Calculated properties

With rev-vdW-DF2, we obtain for splitting of chemisorbed CH3CHCHC(CH3)O into adsorbed CH3CCHC(CH3)O and a hydrogen adatom on Si-terminated CoSi2(111) (remark: not checked against measurements) a surface reaction energy ΔE, each adsorbate in its own cell of 0.26 eV. With r2SCAN+rVV10//rev-vdW-DF2, we obtain for PH_ads → H_ads + P_ads on the (111) surface of rhodium (remark: not checked against measurements; the slab's lower magnetic state isn't used) a surface reaction energy ΔE, each adsorbate in its own cell of -0.60 eV. Calculations on BF2(ads) → BF(ads) + F(ads) on the Ir(111) surface with rev-vdW-DF2 (remark: not checked against measurements) yield a surface reaction energy ΔE, each adsorbate in its own cell of 0.67 eV. With HSE06-D3(BJ)//r2SCAN+rVV10, we obtain for the reaction O-H* + HfCp(NMe2)3 → O-Hf(NMe2)3* + CpH (first ligand exchange) on SiO2(101) surface (α-cristobalite) bearing 4.9 OH/nm² as single silanols (cell cross-section 1.63 nm² parallel to the surface) (remark: not checked against measurements; other bonds change too) a reaction energy from separated reactants to separated products of -2.11 eV and a reaction energy excluding product desorption (separated reactants to adsorbed products) of -1.52 eV. Calculations on AlH(CH3)2Cl* + NiCl* → Al(CH3)2Cl* + NiHCl* on NiAl(110) (Al/Ni termination) with r2SCAN+rVV10//rev-vdW-DF2 (remark: this method puts whole depositions too far uphill) yield a surface reaction energy ΔE, each adsorbate in its own cell of -1.02 eV. Calculations on splitting of chemisorbed SiBrN(CH3)2 into adsorbed SiN(CH3)2 and a bromine adatom on Si-terminated Mo3Si(110) with optB88-vdW//rev-vdW-DF2 (remark: not checked against measurements) yield a surface reaction energy ΔE, each adsorbate in its own cell of 0.24 eV. With rev-vdW-DF2, we obtain for the step in which adsorbed CHCHCHCHCH and adsorbed O react to give adsorbed CHCHCHCHC and adsorbed OH on Ru(10-11) (remark: not checked against measurements) a surface reaction energy ΔE, each adsorbate in its own cell of -0.10 eV. Calculations on the reaction N-H* + SiMe3Cl → N-SiMe3* + HCl (SiMe3Cl = chlorotrimethylsilane) on amorphous Si3N4 surface with 4.3 NH2 nm⁻² and 4.3 NH nm⁻² (cell footprint 1.16 nm²) with rev-vdW-DF2//r2SCAN+rVV10 (remark: not checked against measurements; its edge-sharing tetrahedra may be unusually reactive; one patch of a glass that a learned potential made; the slab has a lower form) yield a reaction energy from the separated reactants to the separated products of 0.14 eV. With rev-vdW-DF2//r2SCAN+rVV10, we obtain for the reaction MeSH → SMe* + H* (by S-H scission; MeSH = methanethiol) on bare Mo(110) (1.12 nm² cell) (remark: not checked against measurements) an E(adsorbed products) − E(separated reactants) of -3.20 eV. With RPBE//rev-vdW-DF2, we obtain for the reaction SiI* → I* + Si* on Ni/Si-terminated NiSi(010) (axes b < a < c) (remark: not checked against measurements) a surface reaction energy ΔE, each adsorbate in its own cell of 0.11 eV. Calculations on the reaction Hacac → acac* + H* (by O-H scission, with the H going to the surface's N; Hacac = acetylacetone (enol)) on bare TiN(100) surface (cell footprint 1.16 nm²) with RPBE//r2SCAN+rVV10 (remark: not checked against measurements) yield an E(adsorbed products) − E(separated reactants) of 0.34 eV. Calculations on the reaction SiHF2* → SiF2* + H* on Si-terminated tetragonal WSi2(112) with r2SCAN+rVV10//rev-vdW-DF2 (remark: not checked against measurements) yield a surface reaction energy ΔE, each adsorbate in its own cell of -0.40 eV. Calculations on dissociation of adsorbed AlH(CH3)2I into AlH(CH3)2* and I* on Al-terminated θ-CuAl2(001) with r2SCAN+rVV10//rev-vdW-DF2 (remark: this method puts whole depositions too far uphill) yield a surface reaction energy ΔE, each adsorbate in its own cell of -0.21 eV. Calculations on the reaction Al(C2H5)Br* → AlBr* + C2H5* on Al-terminated Al3Ti(110) with rev-vdW-DF2 (remark: this method puts whole depositions too far uphill) yield a surface reaction energy ΔE, each adsorbate in its own cell of 0.47 eV. With HSE06-D3(BJ)//r2SCAN+rVV10, we obtain for the reaction O-H* + Mo(cht)(CO)3 → O-Mo(CO)3(cht·H)* (Mo(cht)(CO)3 = tricarbonyl(cycloheptatriene)molybdenum) on a-Ta2O5 (4.7 OH/nm²) (cell footprint 1.27 nm²) (remark: not checked against measurements; one patch of a glass that a learned potential made; the slab has a lower form) an E(adsorbed products) − E(separated reactants) of -0.95 eV. With r2SCAN+rVV10//rev-vdW-DF2, we obtain for CH3C(CH3)O* decomposition to CH3CCH3* + O* on the Si termination of C49-TiSi2(021) in the a < c < b cell setting (remark: not checked against measurements; the surface itself rearranges) a surface reaction energy ΔE, each adsorbate in its own cell of -0.58 eV. With rev-vdW-DF2, we obtain for dissociation of adsorbed HN(CH3)2 into adsorbed N(CH3)2 and an adsorbed H atom on Si-terminated IrSi(011) (axes b < a < c) (remark: not checked against measurements) a surface reaction energy ΔE, each adsorbate in its own cell of 0.21 eV. With HSE06-D3(BJ)//r2SCAN+rVV10, we obtain for the reaction Br* + H* → HBr(g) (recombinative desorption) at an atom of a step's edge and a top atom bonded to it (C-Br and Si-H) on stepped (0001) surface of 4H-SiC (bilayer step height), all other surface sites capped by H (cell cross-section 2.62 nm² parallel to the surface) (remark: not checked against measurements) a reaction energy to the separated products of 2.09 eV. With rev-vdW-DF2, we obtain for the reaction Ir(EtCp)(cod)* + H* → Ir(cod)* + EtCpH* on Al/Ir-terminated IrAl(110) (EtCpH: 1-ethylcyclopentadiene, cod: 1,5-cyclooctadiene) (remark: this method puts whole depositions too far uphill) a surface reaction energy ΔE, each adsorbate in its own cell of -2.03 eV. Calculations on the dissociation of Ni(CH3N(CH3)CH2CHN(CH3)CH3)* into Ni* and CH3N(CH3)CH2CHN(CH3)CH3* on Si-terminated NiSi2(111) with rev-vdW-DF2 (remark: this method puts whole depositions too far uphill) yield a surface reaction energy ΔE, each adsorbate in its own cell of 0.25 eV. With optB88-vdW//rev-vdW-DF2, we obtain for CH2C(ads) → CH2(ads) + C(ads) on mixed-terminated (Al/Rh) RhAl(110) (remark: not checked against measurements) a surface reaction energy ΔE, each adsorbate in its own cell of 1.50 eV. With r2SCAN on r2SCAN+rVV10 geometries, we obtain for the reaction Si-O + HCl → Si-Cl + H-O of one molecule with one Si-O bond in amorphous SiO2 (OH/Si = 1/6, modeled as Si36O75H6) (attack on the Si of an SiO4 unit at one 1.61 Å bond chosen for a low saddle point, leaving O shared by 2 Si with a bridging angle of 140°) (remark: the same calculation in r2SCAN+rVV10 missed its lab check on reaction energies; the glass is a bond-switching model) an energy of reaction from the separated gas molecule and glass, negative when energetically favored of 0.59 eV. Calculations on the reaction O-H* + Hf(NMe2)4 → O-Hf(NMe2)3* + HNMe2 (Hf(NMe2)4 = tetrakis(dimethylamido)hafnium) at a full inhibitor layer of hexamethyldisilazane (bound by SiMe3(NHSiMe3) + H* → SiC3H9* + SiC3H11N; 2.5 per nm²), less one molecule per cell, on a-HfO2 (6.7 OH/nm²) (cell footprint 1.19 nm²) with optB88-vdW//r2SCAN+rVV10 (remark: not checked against measurements; one patch of a glass that a learned potential made; the separated products may be too high) yield a reaction energy from the separated reactants to the separated products of -1.53 eV. Calculations on the reaction Rh(acac)* → Rh(CH3C(O)CHC(CH2)O)* + H* on Si-terminated MnP-type RhSi(011) (axes b < a < c) (acac: acetylacetonate) with RPBE//rev-vdW-DF2 (remark: this method puts whole depositions too far uphill) yield a surface reaction energy ΔE, each adsorbate in its own cell of 0.42 eV.